{"formula": "otherwise H-covered Ge(001)-2×1", "case": "reaction Cl* + H* → HCl(g) (recombinative desorption) at facing atoms of two dimer rows (Ge-Cl and Ge-H), 2.56 nm² cell", "xc": "HSE06-D3(BJ)//r²SCAN+rVV10", "remark": "r2SCAN+rVV10 missed its lab check on barriers; a spin crossing wasn't calculated; a state with two lone dangling bonds may have a lower, spin-polarized form; no saddle was found", "Ea [eV]": 2.43}
{"formula": "non-crystalline Si3N4 with surface concentrations [NH2] = 4.3 nm⁻² and [NH] = 4.3 nm⁻²", "case": "etch step (*N)2(*NH)SiF + HF(g) → (*N)(*NH)SiF2 + *NH (HF breaking the Si-N back bond (to *N)), at the silicon atom that originally has one 1.61 Å Si-F bond and 1.70, 1.78 and 1.82 Å Si-N bonds, losing the 1.78 Å bond, 1.16 nm² per cell", "xc": "r²SCAN+rVV10", "remark": "this method missed its lab check on barriers; a higher saddle may lie on the way; a proton is already shared or passed in the adsorbed state; its edge-sharing tetrahedra may be unusually reactive; one patch of a glass that a learned potential made; one site of one small amorphous model; the surface is metastable, as it has a lower form", "E(TS) − E(adsorbed reactants) [eV]": 1.43}
{"formula": "glassy La2Si2O7", "case": "reaction La-O + H2S → La-SH + H-O of one molecule with one La-O bond, for the bond with the lowest-energy transition state found", "xc": "PBE0-D3(BJ) on r²SCAN+rVV10 geometries", "remark": "barely checked against measurements; a learned potential made the glass; probably about 0.2 eV too low, to judge by coupled cluster on molecules; the search is unsure in glasses with a metal; the molecule may have easier ways to react; the attacked bond doesn't fully break", "ΔE‡ relative to the molecule's lowest minimum beside the bond [eV]": 0.20}
{"formula": "α-cristobalite SiO2(101) surface with a single-silanol density of 4.9 nm⁻²", "case": "reaction O-SbCl2* + H2O → O-SbCl(OH)* + HCl (co-reactant's ligand exchange; following O-H* + SbCl3 → O-SbCl2* + HCl; the grafted Sb is bonded to one O of the surface), 1.63 nm² slab cell", "xc": "RPBE//r²SCAN+rVV10", "remark": "r2SCAN+rVV10 missed its lab check on barriers; a barrierless path may exist; the products lie above the transition state; the saddle covers only part of the step", "surface reaction barrier from the adsorbed reactant, E_act [eV]": 0.75, "ETS − E(separated reactants) [eV]": 0.37, "overall barrier height, largest energy difference between any state and a later, higher one, counting desorption [eV]": 0.83}
{"formula": "Si(110) with a single hydrogen atom chemisorbed on each first-layer silicon atom", "case": "etch step (*Si)(*SiH)Si(OH)2 + H2O(g) + NH3(g) → (*Si)Si(OH)3 + *SiH2 + NH3(g) (H2O breaking the Si-Si chain bond, with NH3 as the proton's relay; once the site has reacted with 1 H2O), periodic slab with a lateral area of 1.25 nm²", "xc": "RPBE//r²SCAN+rVV10", "remark": "r2SCAN+rVV10 missed its lab check on barriers; a higher saddle may lie on the way; other bonds change too; the saddle covers only a later part of the step", "kinetic barrier relative to an intermediate state [eV]": 2.00, "energy of the transition state with respect to the infinitely separated reactants [eV]": 1.45}
{"formula": "hydroxylated α-Al2O3 substrate, (0001) face, bridging OH site density 15.3 nm⁻²", "case": "reaction O-H* + (O)2Al(OiPr)* → (O)3Al* + iPrOH (later ligand exchange; following O-H* + AlMe2(OiPr) → O-AlMe(OiPr)* + CH4 and then O-H* + O-AlMe(OiPr)* → (O)2Al(OiPr)* + CH4; the grafted Al is bonded to two O and one OH of the surface), 1.37 nm² slab cell", "xc": "RPBE//r²SCAN+rVV10", "remark": "r2SCAN+rVV10 missed its lab check on barriers", "Ea [eV]": 0.72, "ΔE‡_rev (adsorbed products) [eV]": 0.28, "overall barrier height, largest energy difference between any state and a later, higher one, counting desorption [eV]": 1.15}
{"formula": "bare GaSb(110)", "case": "etch step *SbH2 + *SbH → *Sb + SbH3(g) (SbH3 forming from SbH2 and a neighbouring SbH; once the site has reacted with 3 HBr), 1.58 nm² cell", "xc": "HSE06-D3(BJ)//r²SCAN+rVV10", "remark": "not checked against measurements; the initial surface may have a lower form; the path doesn't form the gaseous product", "Ea [eV]": 1.64}
{"formula": "4H-SiC(000-1) passivated with hydrogen except at the sites involved", "case": "reaction F* + H* → HF(g) (recombinative desorption) at two neighbouring top atoms (C-F and C-H), periodic cell with a 0.98 nm² cross section", "xc": "RPBE//r²SCAN+rVV10", "remark": "r2SCAN+rVV10 missed its lab check on barriers; a spin crossing wasn't calculated", "Ea [eV]": 2.71, "ΔE‡_rev (adsorbed products → TS) [eV]": 0.46, "largest energy rise from any state to any later state along the reaction coordinate, including product desorption [eV]": 2.71}
{"formula": "pristine NiO(100) surface", "case": "etch step COF2(g) → COF (on 1 Ni and 1 O) + F (on 2 Ni), with the surface's Ni-O parted (COF2 breaking its C-F bond), lateral cell area of 1.38 nm²", "xc": "RPBE//r²SCAN+rVV10", "remark": "not checked against measurements; a higher saddle may lie on the way; a lower path may exist; no Hubbard U; the path starts from an adduct; the saddle covers only a later part of the step; the saddle covers only part of the step; the saddle may be that of another motion", "forward activation barrier starting from the adsorbed reactant [eV]": 0.11, "ETS − E_separated reactants [eV]": 0.11, "barrier height for the reverse reaction [eV]": 0.19}
{"formula": "hydroxylated m-HfO2(-111) with 2.3 terminal and 2.3 bridging OH plus 2.3 H2O per nm²", "case": "etch step *Hf + *OH + HF(g) + NH3(g) → *Hf-F + H2O(g) + NH3(g) (HF turning OH into H2O, with NH3 as the proton's relay), lateral cell area of 1.31 nm²", "xc": "ωB97M-V//r²SCAN+rVV10", "remark": "not checked against measurements; a higher saddle may lie on the way; the saddle covers only a later part of the step", "forward activation barrier starting from the adsorbed reactant [eV]": 0.12}
{"formula": "(100) surface of LiF", "case": "ligand transfer F* + Si(CH3)4 → CH3* + SiF(CH3)3, which hands CH3 to a top Li atom (originally bonded to 5 F), lateral cell area of 1.18 nm²", "xc": "HSE06-D3(BJ)//r²SCAN+rVV10", "remark": "r2SCAN+rVV10 missed its lab check on barriers; a lower path may exist", "forward activation barrier starting from the adsorbed reactant [eV]": 2.94, "ETS − E_separated reactants [eV]": 2.42, "barrier for the reverse step, starting from the adsorbed products [eV]": 0.03}
{"formula": "GaN(10-10) terminated by Ga–NH2 and N–H groups (one per surface Ga and N, respectively)", "case": "reaction N-H* + GaCl3 → N-GaCl2* + HCl (first ligand exchange), periodic cell with a 0.99 nm² cross section", "xc": "r²SCAN+rVV10", "remark": "this method missed its lab check on barriers", "E(TS) − E(adsorbed reactants) [eV]": 0.75, "barrier height measured from the separated reactants [eV]": -1.70, "ΔE‡_rev (adsorbed products → TS) [eV]": 0.96, "largest energy rise from any state to any later state along the reaction coordinate, including product desorption [eV]": 1.64}
{"formula": "hexagonal La2O3, clean (0001) surface", "case": "etch step *La + *OH + HF(g) → *La-F + H2O(g) (HF turning OH into H2O; once the site has reacted with 1 HF), periodic slab with a lateral area of 1.20 nm²", "xc": "HSE06-D3(BJ)//r²SCAN+rVV10", "remark": "not checked against measurements; a barrierless path may exist; a higher saddle may lie on the way; no saddle was found", "kinetic barrier from the starting point of the reaction pathway [eV]": 0.81}
{"formula": "clean (111) face of Y2O3 in the bixbyite structure", "case": "etch step PF3(g) → F (on 3 Y) + PF2 (on 1 O and 1 Y) (PF3 breaking its P-F bond), periodic slab with a lateral area of 1.94 nm²", "xc": "r²SCAN+rVV10", "remark": "not checked against measurements; no saddle was found; the path starts from an adduct; the saddle covers only a later part of the step", "kinetic barrier from the starting point of the reaction pathway [eV]": 0.00}
{"formula": "glassy InGaZnO4", "case": "reaction In-O + H2 → In-H + H-O of one molecule with one In-O bond, one In–O bond (2.09 Å, chosen for a low saddle-point energy), In under attack 5-fold coordinated by O, leaving O shared by 1 Zn and 2 In at 93° and 132° to the bond", "xc": "r²SCAN on r²SCAN+rVV10 geometries", "remark": "barely checked against measurements; a learned potential made the glass; other bonds change too; probably about 0.2 eV too low, to judge by coupled cluster on molecules; the search is unsure in glasses with a metal; reducing the cations instead may be far more favourable", "ΔE‡ relative to the molecule's lowest minimum beside the bond [eV]": 0.20}
{"formula": "hydrogenated amorphous silicon, with 10% H (modelled as H12Si108)", "case": "reaction Si-H + H2S → Si-SH + H2 of one molecule with one Si-H bond, at one 1.49 Å bond picked as typical, with the attacked Si bonded to 1 H and 3 Si, and the leaving H to 1 Si", "xc": "rev-vdW-DF2 on r²SCAN+rVV10 geometries", "remark": "barely checked against measurements; a learned potential made the glass; other bonds change too; probably about 0.2 eV too low, to judge by coupled cluster on molecules; includes the molecule's move from another atom, where it may react more easily", "ΔE‡ relative to the molecule's lowest minimum beside the bond [eV]": 0.43}